Crystal; Symmetry; Functional; Remark; Density of states within about 0.4 eV of the Fermi energy [states/eV per atom]; Hill-averaged shear modulus G_H [GPa]; Young's modulus E in the Hill approximation [GPa]; Poisson's ratio (Hill); Isotropic aggregate V_P [km s⁻¹]; Polycrystalline shear wave velocity [km s⁻¹]
tetragonal CaZn2Al2 intermetallic; I4/mmm; DFT-PBEsol; doubtful: it relaxed to a cell whose proportions differ from the given one's by over 8%; 0.341; 41.62; 103.8; 0.248; 5.573; 3.228